Computed values

exchange reaction RuOF₄(g) + Al(CH₃)₂Cl(g) → RuOClF₃(g) + Al(CH₃)₂F(g) by ωB97X-D3(BJ) → ΔSTS (298 K, 1 bar, singlet, step 2 of 2, vs. separated reactants) -186.4 J/(mol K), ΔZPVE (TS minus isolated reactants, singlet PES, step 2 of 2) 4.1 kJ/mol
the gas-phase ligand exchange HfI4 + BCl3 → HfClI3 + BCl2I by ωB97X-D3(BJ) → ΔSTS (298 K, 1 bar, singlet, step 2 of 2, vs. separated reactants) -156.1 J/(mol K), ΔZPVE (TS minus isolated reactants, singlet PES, step 2 of 2) -0.4 kJ/mol
the gas-phase ligand exchange TaI5 + Al(N(CH3)2)3 → Ta(N(CH3)2)I4 + Al(N(CH3)2)2I by ωB97X-D3(BJ) → ΔSTS (298 K, 1 bar, singlet, step 2 of 2, vs. separated reactants) -199.9 J/(mol K), ΔZPVE (TS minus isolated reactants, singlet PES, step 2 of 2) 6.2 kJ/mol
exchange reaction W(CH₃)₆(g) + AlH₃(g) → WH(CH₃)₅(g) + AlH₂(CH₃)(g) by ωB97X-D3(BJ) (ωB97X-V for some structures) → ΔSTS (298 K, 1 bar, singlet, step 1 of 2, vs. separated reactants) -148.5 J/(mol K), ΔZPVE (TS minus isolated reactants, singlet PES, step 1 of 2) 5.3 kJ/mol
the gas-phase addition Nb((CH3)3CN)(N(CH3)2)3 + BCl3 → Nb(BCl2NC(CH3)3)(N(CH3)2)3Cl by ωB97X-D3(BJ) → ΔSTS (298 K, 1 bar, singlet, step 2 of 2, vs. separated reactants) -210.4 J/(mol K), ΔZPVE (TS minus isolated reactants, singlet PES, step 2 of 2) 10.0 kJ/mol
the gas-phase ligand exchange Ru(acac)2(CO)2 + AlH3 → RuH(acac)(CO)2 + AlH2(acac), acac: acetylacetonate by ωB97X-D3(BJ) (ωB97X-V for some structures) → ΔSTS (298 K, 1 bar, singlet, step 1 of 2, vs. separated reactants) -156.2 J/(mol K), ΔZPVE (TS minus isolated reactants, singlet PES, step 1 of 2) 4.5 kJ/mol
the gas-phase protolysis SiH2INH2 + NH3 → SiH2(NH2)2 + HI by ωB97X-D3(BJ) → ΔSTS (298 K, 1 bar, singlet, step 2 of 2, vs. separated reactants) -143.5 J/(mol K), ΔZPVE (TS minus isolated reactants, singlet PES, step 2 of 2) -5.0 kJ/mol